First-principles data

Compound  System  Theory  Remark  Result
indium zinc oxide (amorphous, 1 In per 2 Zn)  Zn atom (bonded to 3 O; to 4 O without the defect; 2.44 Å from the defect) at an O vacancy (charge 0; the missing O was bonded to 1 In and 3 Zn; nearest metals In at 1.3 Å, Zn at 1.7 Å, Zn at 2.4 Å, Zn at 2.6 Å and Zn at 3.5 Å)  r2SCAN  such values missed their lab check; a learned potential made the glass  C_Q(⁶⁷Zn) 32.6 MHz; EFG asymmetry parameter η 0.07
amorphous InGaZnO4  Zn atom (bonded to 5 O at 1.99 to 2.21 Å), defect-free, quenched sample 5  LAK on r2SCAN geometries  such values missed their lab check; a learned potential made the glass  C_Q(⁶⁷Zn) 19.8 MHz
indium zinc oxide (amorphous, 1 In per 3 Zn)  Zn atom (bonded to 4 O; 2.38 Å from the defect) at interstitial H (charge +1; as a hydroxyl; nearest metals Zn at 2.4 Å, Zn at 2.5 Å, Zn at 2.6 Å, In at 2.7 Å and Zn at 2.8 Å)  r2SCAN  such values missed their lab check; a learned potential made the glass; includes a lasting rearrangement of the glass  C_Q(⁶⁷Zn) 16.8 MHz; EFG asymmetry parameter η 0.41
amorphous indium gallium zinc oxide with an atomic ratio of In:Ga:Zn = 1:1:2  Zn atom (bonded to 4 O; 3.33 Å from the defect) at an O vacancy (charge +2; the missing O was bonded to 1 In, 1 Ga and 2 Zn; nearest metals Zn at 1.7 Å, In at 2.3 Å, Ga at 2.5 Å, Zn at 3.1 Å and Zn at 3.3 Å)  LAK on r2SCAN geometries  such values missed their lab check; a learned potential made the glass; includes a lasting rearrangement of the glass  C_Q(⁶⁷Zn) -33.5 MHz
amorphous In-Ga-Zn oxide (In:Ga:Zn = 2:1:2)  Zn atom (bonded to 5 O at 1.91 to 2.34 Å), defect-free, quenched sample 3  r2SCAN  such values missed their lab check; a learned potential made the glass  C_Q(⁶⁷Zn) -23.9 MHz; EFG asymmetry parameter η 0.48
amorphous indium gallium zinc oxide with an atomic ratio of In:Ga:Zn = 5:1:3  Zn atom (bonded to 4 O; 3.02 Å from the defect) at interstitial H (charge -1; as H on metal; nearest metals In at 1.9 Å, In at 2.1 Å, Ga at 2.2 Å, Zn at 3.0 Å and Zn at 3.1 Å)  LAK on r2SCAN geometries  such values missed their lab check; a learned potential made the glass; usually not the lowest form at this charge  C_Q(⁶⁷Zn) -22.3 MHz
amorphous indium gallium zinc oxide with an atomic ratio of In:Ga:Zn = 1:1:4  Zn atom (bonded to 4 O; 3.53 Å from the defect) at interstitial H (charge +1; as a hydroxyl; nearest metals Zn at 2.5 Å, Zn at 2.5 Å, In at 2.6 Å, Zn at 2.7 Å and In at 2.7 Å)  HSE06 on r2SCAN geometries  such values missed their lab check; a learned potential made the glass; includes a lasting rearrangement of the glass  C_Q(⁶⁷Zn) 19.6 MHz
gallium zinc oxide (amorphous, 1 Ga per 5 Zn)  Zn atom (bonded to 4 O; 2.58 Å from the defect) at interstitial H (charge +1; as a hydroxyl; nearest metals Zn at 2.4 Å, Zn at 2.6 Å, Zn at 2.6 Å, Zn at 2.6 Å and Zn at 2.7 Å)  HSE06 on r2SCAN geometries  such values missed their lab check; a learned potential made the glass  C_Q(⁶⁷Zn) 20.0 MHz